We ran HSE06 on C on O's site next to a vacancy of O in monoclinic HfO2 in P21/c (charge +1, spin 1/2, on the O site with 4 Hf at a mean 2.20 Å and the O site with 3 Hf at a mean 2.08 Å, about C1 symmetry, nucleus: O with 4 Hf at 2.14 to 2.26 Å, 2.59 Å from the atom with the most spin) (remark: this charge is never the stable one) and found that its isotropic hyperfine parameter a for ¹⁷O is -28.3 MHz, its anisotropic ¹⁷O hyperfine coupling constant b (A∥ = a + 2b) is -9.75 MHz, its oxygen-17 quadrupole coupling constant (QCC) is 0.88 MHz, its η_EFG is 0.86, its ∫(ρ↑ − ρ↓) dV over the atom's Voronoi cell is 0.063 electrons and its l = 0 projected spin population in the atom's PAW sphere is 0.004 electrons.

We ran PBEsol on HSE06 geometries on a pair made of a C dopant on an O site and an As dopant on a Si site (C_O–As_Si) in α-quartz O2Si (charge 0, spin 1/2, about C1 symmetry, nucleus: O with 1 Si at 1.61 Å and 1 As at 1.80 Å, 2.74 Å from the atom with the most spin) and found that its isotropic hyperfine parameter a for ¹⁷O is -14.5 MHz, its anisotropic ¹⁷O hyperfine coupling constant b (A∥ = a + 2b) is -5.89 MHz, its oxygen-17 quadrupole coupling constant (QCC) is -5.79 MHz and its ∫(ρ↑ − ρ↓) dV over the atom's Voronoi cell is 0.035 electrons.

When a pair made of a missing O atom and a missing O atom (v_O–v_O) in corundum (Al2O3) (charge +1, spin 1/2, about Ci symmetry, nucleus: O with 4 Al at 1.86 to 1.99 Å, 1.94 Å from the atom with the most spin, mean of 2 alike) is calculated with HSE06, the isotropic hyperfine parameter a for ¹⁷O is -12.2 MHz, the anisotropic ¹⁷O hyperfine coupling constant b (A∥ = a + 2b) is -3.17 MHz, the oxygen-17 quadrupole coupling constant (QCC) is 1.91 MHz, the η_EFG is 0.59, the ∫(ρ↑ − ρ↓) dV over the atom's Voronoi cell is 0.025 electrons and the l = 0 projected spin population in the atom's PAW sphere is 0.001 electrons.

When a pair made of a missing Zr atom and a missing O atom (v_Zr–v_O) in monoclinic O2Zr in P21/c (charge -1, spin 1/2, on the O site with 3 Zr at a mean 2.09 Å, about C1 symmetry, nucleus: O with 3 Zr at 2.06 to 2.17 Å, 2.6 Å from the atom with the most spin) is calculated with r2SCAN on HSE06 geometries (remark: this charge is never the stable one; in a test radical the isotropic part was over 25% off the all-electron value), the isotropic hyperfine parameter a for ¹⁷O is -13.7 MHz and the anisotropic ¹⁷O hyperfine coupling constant b (A∥ = a + 2b) is -9.18 MHz.